Formula & Symmetry & Case & Method & Remark & Result \\
\hline
Pt & Fm-3m & free-standing 1.13 nm thick (111) film, 5 atomic layers, with 7.5 Cl atoms/nm² adsorbed in an ordered layer on the top face, 300 K, current along [10-1] & r²SCAN on rescaled PBEsol geometries & not checked against measurements; the adsorbed atoms are so close that they probably repel and overlap & ballistic electrical conductance per unit width with a rigid -0.2 eV shift of the Fermi level 20.9 G₀/nm; ballistic electrical conductance per unit width with a rigid -0.1 eV shift of the Fermi level 21.6 G₀/nm; ballistic electrical conductance per unit width with a rigid +0.1 eV shift of the Fermi level 16.9 G₀/nm; ballistic electrical conductance per unit width with a rigid +0.2 eV shift of the Fermi level 14.7 G₀/nm \\
alpha-quartz GeO2 & P3121 & fluorine–hydrogen defect pair (F_O–H_i), charge +1, spin 1/2, about C1 symmetry, nucleus: O with 2 Ge at 1.77 to 1.78 Å, 2.42 Å from the atom with the most spin & r²SCAN on HSE06 geometries & this charge is never the stable one; in a test radical the isotropic part was over 25% off the all-electron value & ¹⁷O isotropic hyperfine coupling constant -171 MHz; anisotropic ¹⁷O hyperfine coupling constant b (A∥ = a + 2b) -14.1 MHz \\
amorphous In-Ga-Zn oxide (In:Ga:Zn = 3:2:1) & - & O atom (neighbours Ga at 1.85 Å (which has 4 O), Zn at 1.95 Å (4 O), In at 2.16 Å (5 O)), defect-free, quenched sample 1, 1 eV broadening, energy scale calibrated to ZnO's measured peak & LAK with a full core hole on r²SCAN geometries & such values missed their lab check; a learned potential made the glass & O K-edge XANES onset energy at σ = 0.25 Mb 531.42 eV; E_centroid (O K-edge XAS, 528–548 eV) 538.45 eV; O K-edge XAS peak position (1st of 5 peaks) 532.5 eV; O K-edge NEXAFS peak energy (2nd peak out of 5) 534.1 eV; hν at O K-edge XAS peak 3 of 5 538.1 eV; E_peak (O K-edge XAS, peak 4 of 5) 540.0 eV \\
α-cristobalite SiO2(101) slab bearing 4.9 single silanols (≡Si-OH) per square nanometer of surface & - & gain peak (mostly the C-C stretch of CH3 bonded to C) in the infrared difference spectrum (after less before, reacting groups only, field normal to the surface, 20 cm-1 line width) of the step O-HfCl3* + tBuOH → O-HfCl2(OtBu)* + HCl (earlier: HfCl4 binds at O-H and loses Cl as HCl), computational cell 1.6 nm² in area & r²SCAN+rVV10 & not checked against measurements; the product may have lower forms & gain in integrated IR intensity per cell, taken as that of one line of matching height 8.7 km/mol \\
amorphous indium gallium oxide with an atomic In:Ga ratio of 3:1 & - & O atom (neighbours In at 2.06 Å (which has 5 O), In at 2.14 Å (5 O), In at 2.36 Å (6 O), In at 2.42 Å (6 O); 3.62 Å from the defect) at an O vacancy (charge +2; the missing O was bonded to 4 In; nearest metals In at 2.1 Å, In at 2.2 Å, In at 2.4 Å, In at 2.6 Å and In at 3.5 Å) & DFT-r2SCAN & such values missed their lab check; a learned potential made the glass; the structure isn't a minimum in HSE06 & ¹⁷O NMR quadrupolar coupling parameter C_Q -2.68 MHz; η (EFG) 0.69 \\
hafnon (HfSiO4) & - & bismuth replacing hafnium, total magnetization (μB): 0 for q = +1, 1 for q = 0 & DFT-HSE06 & - & (0/+) CTL above the VBM 1.87 eV; (0/+) CTL below the CBM 5.37 eV \\
bare Ti(0001) & - & C atom (in C5HF4O2; bonded to 2 C and O) of reacted hexafluoroacetylacetone (enol) (split into C5HF4O2 (on Ti), 2 × F (on Ti) and H (on Ti)), coverage 0.84 per nm² & r²SCAN ΔSCF on r²SCAN+rVV10 geometries & not checked against measurements; other products may be lower & core-level C 1s binding-energy shift (relative to C bonded to O and 2 C in gaseous Hhfac, 1.31, 1.36 and 1.52 Å from its heavy neighbours, after adding the adsorbate-free surface's work function) -3.22 eV; initial-state part of the C 1s shift (relative to C bonded to O and 2 C in gaseous Hhfac, 1.31, 1.36 and 1.52 Å from its heavy neighbours, after adding the adsorbate-free surface's work function) -0.85 eV; final-state (screening) part of the C 1s shift (relative to C bonded to O and 2 C in gaseous Hhfac, 1.31, 1.36 and 1.52 Å from its heavy neighbours, after adding the adsorbate-free surface's work function) -2.37 eV \\
amorphous indium zinc oxide with an atomic In:Zn ratio of 1:3 & - & O atom (bonded to 1 In and 3 Zn; 3.08 Å from the defect) at an O vacancy (charge +2; the missing O was bonded to 1 In and 3 Zn; nearest metals Zn at 2.4 Å, In at 2.4 Å, Zn at 2.5 Å, Zn at 2.7 Å and Zn at 2.9 Å) & LAK on r²SCAN geometries & such values missed their lab check; a learned potential made the glass & ¹⁷O NMR quadrupolar coupling parameter C_Q 2.13 MHz \\
Al8 As7 Sb1 & F-43m & fluorine replacing arsenic, ordered alloy, 24g Wyckoff site, 4-fold Al coordination, average bond length 2.47 Å & DFT-r2SCAN & - & nearest-neighbor F-Al distance (charge state +2) 1.87 Å; F off-site displacement, q = +2 1.06 Å; nearest-neighbor F-Al distance (charge state 0) 1.90 Å; F off-site displacement, q = 0 1.30 Å \\
BaTiO3-based perovskite alloy with 1 La on the Ba sublattice and 1 N on the O sublattice per 8 formula units & - & energetically most favorable arrangement found, stress-free monoclinic cell (Cm) & DD-PBE0 on r²SCAN+rVV10 geometries & not checked against measurements & calculated band gap 2.93 eV \\
β-Si3N4 & P63/m & silicon–hydrogen defect pair (Si_N–H_i), at the N site with 3 Si neighbors (average distance 1.74 Å), spin moment 1 μB in the -1 charge state and 0 μB in the -2 charge state, with the -1 charge state in a metastable structure & DFT-r2SCAN & one charge is never the lowest (negative U); the pair isn't bound at some charges; such values missed their lab check & Franck–Condon relaxation energy in charge state -1 after a vertical transition from charge state -2 1.01 eV; Huang-Rhys parameter for charge state -1, from the relaxed geometry of charge state -2 23; effective mode energy in charge state -1, one-dimensional -1/-2 configuration coordinate 39 meV; Franck–Condon relaxation energy in charge state -2 after a vertical transition from charge state -1 1.39 eV; Huang-Rhys parameter for charge state -2, from the relaxed geometry of charge state -1 26; effective mode energy in charge state -2, one-dimensional -1/-2 configuration coordinate 48 meV \\
bare TiN(100) & - & Al atom (bonded to C and 2 Cl, and to N of the surface) of intact adsorbed AlMeCl2, coverage 0.86 per nm² & r²SCAN ΔSCF on r²SCAN+rVV10 geometries & not checked against measurements & core-level Al 2p3/2 binding-energy shift (relative to Al bonded to C and 2 Cl in gaseous AlMeCl2, after adding the adsorbate-free surface's work function) -4.08 eV; initial-state part of the Al 2p3/2 shift (relative to Al bonded to C and 2 Cl in gaseous AlMeCl2, after adding the adsorbate-free surface's work function) -1.71 eV; final-state (screening) part of the Al 2p3/2 shift (relative to Al bonded to C and 2 Cl in gaseous AlMeCl2, after adding the adsorbate-free surface's work function) -2.37 eV \\
Mo1 P1 & P-6m2 & boron at an interstitial site, p(B2H6) = p(H2) = 1 bar, assuming no compound formation & PBEsol on rescaled r²SCAN geometries & not checked against measurements & log10 of the boron solubility (atoms per host atom) at 100 °C -24.2; log10 of the boron solubility (atoms per host atom) at 400 °C -11.2; log10 of the boron solubility (atoms per host atom) at 800 °C -5.0 \\
amorphous gallium zinc oxide with an atomic Ga:Zn ratio of 2:1 & - & Ga atom (with a share of the trapped electrons; neighbours O at 1.86, 1.88 and 2.03 Å; nearest metal Ga at 2.55 Å; 1.73 Å from the defect) at an O vacancy holding one H (charge -1; as H on metal; the missing O was bonded to 3 Ga; nearest metals Ga at 1.6 Å, Ga at 1.7 Å, Ga at 2.2 Å, Zn at 3.3 Å and Ga at 3.5 Å) & DFT-r2SCAN & such values missed their lab check; a learned potential made the glass; metals trap two of the electrons & ⁷¹Ga NMR quadrupolar coupling parameter C_Q 23.3 MHz; η (EFG) 0.49 \\
zinc- and zirconium-codoped wurtzite AlN, with 8.33% and 8.33% of cation sites occupied, respectively & - & (0001)-oriented film at +2% epitaxial strain, biaxial, one Al40Zn4Zr4N48 special quasirandom structure, uniform switching through the hexagonal layered (h-BN-type) phase & HSE06 on r²SCAN+rVV10 geometries & not checked against measurements & ferroelectric switching barrier 228.3 meV per formula unit \\
amorphous In-Ga-Zn oxide (In:Ga:Zn = 2:1:3) & - & In atom (bonded to 5 O at 2.09 to 2.19 Å), defect-free, quenched sample 5 & LAK on r²SCAN geometries & such values missed their lab check, which had only other elements; a learned potential made the glass & QCC C_Q for In-115 283 MHz \\
Al(CH3)2 adsorbed on Al-terminated RuAl(100) precovered with 13.0 F per nm² & - & slab area 1.07 × 10⁻¹⁴ cm² per cell & rev-vdW-DF2 & this method missed its lab check on clean surfaces; the surface itself rearranges & ΔE_f (vs. Al(s), CH4(g), H2(g)) -1.09 eV \\
CH3 on the Si-terminated (112) surface of tetragonal WSi2 bearing 4.0 N(CH3)2 species per nm² & - & slab area 1.24 × 10⁻¹⁴ cm² per cell & rev-vdW-DF2 & - & q_ads (Bader) -0.65 e; adsorption-induced work function shift Δφ -0.02 eV; highest-frequency harmonic mode of the adsorbate 3042 1/cm \\
Si0.5Ge0.5(100)-(2×1):Cl (one Cl per dimer atom) & - & etch step (*Ge)2GeCl2 + HCl(g) → (*Ge)GeCl3 + *GeH (HCl breaking the Ge-Ge back bond; once the site has reacted with 1 HCl), target Ge starting with two Ge–Cl bonds (2.17, 2.18 Å) and two Ge–Ge bonds (2.45, 2.46 Å), 2.46 Å bond severed, in-plane cell area 1.22 nm² & r²SCAN+rVV10 & includes the strain of a crowded layer; one random arrangement of the alloy & newly formed Ge–Cl bond distance in the product state 2.15 Å; newly formed Ge–H bond distance in the product state 1.53 Å \\
IrF6 adsorbed on Si-terminated IrSi(011) (axes b < a < c) precovered with 3.8 N(CH3)2 per nm² & - & 1.57 nm² cell & rev-vdW-DF2 & the layer rearranges into a higher form than its reference, and a lower one may exist & minimum adsorbate–surface F–Si distance 1.71 Å; longest Ir-F bond length in the adsorbate 2.18 Å \\
Si-rich a-SiN:H with 13 at.% H (Si52N56H16 model) & - & reaction Si-H + HBr → Si-Br + H2 of one molecule with one Si-H bond, at one 1.5 Å bond picked for a low transition state and for a low product, with the attacked Si bonded to 1 H, 2 N and 1 Si, and the leaving H to 1 Si & PBE0-D3(BJ) on r²SCAN+rVV10 geometries & the glass is a bond-switching model & calculated Γ-point band gap of the cell before the molecule is introduced 4.08 eV; calculated Γ-point band gap of the supercell in the pre-reaction complex 4.08 eV; calculated gamma-point energy gap of the simulation cell at the TS geometry 3.85 eV; calculated cell bandgap at the Γ point after the reaction 4.06 eV \\
anatase (TiO2) & - & bismuth replacing titanium, defect charge 0, total spin 1/2, point symmetry close to D2d & DD-PBE0 on HSE06 geometries & this charge is never the stable one & net unpaired spin on all bismuth atoms combined 0.21 electrons; net unpaired spin on all oxygen atoms combined 0.64 electrons; net unpaired spin on all titanium atoms combined 0.15 electrons \\
ZrO2 (polar orthorhombic, No. 29) doped with Mg and Ta on 3.12% and 6.25% of the cation sites respectively & - & stress-free, one SQS (Zr29Ta2MgO64), homogeneous switching, polar layers become spacers and spacers become polar & r²SCAN+rVV10 & the band's highest image may be no saddle; another path to the same state is lower & saddle-point volume per cation site 36.18 Å³; calculated band gap (at the transition state) 4.67 eV \\
amorphous indium gallium zinc oxide with an atomic ratio of In:Ga:Zn = 2:3:1 & - & O atom (bonded to 3 In; to 4 In without the defect; 2.56 Å from the defect) at an O vacancy holding two H (charge 0; as two H on metals; the missing O was bonded to 1 In and 2 Ga; nearest metals In at 1.9 Å, Ga at 2.0 Å, Ga at 2.5 Å, Ga at 3.2 Å and Ga at 3.6 Å) & LAK on r²SCAN geometries & such values missed their lab check; a learned potential made the glass; includes a lasting rearrangement of the glass & ¹⁷O NMR quadrupolar coupling parameter C_Q 2.42 MHz \\